Computed values

| compound | space group | functional | remark | excess enthalpy over a mechanical mixture of P6/mmm YMn6Sn4Ge2 and P6/mmm YMn6Si4Ge2 [meV per atom] |
|---|---|---|---|---|
| YMn6Sn3SiGe2 | P-6m2, no. 187 | r2SCAN meta-GGA | doubtful: it includes the strain energy of another functional's geometry | 42.26 |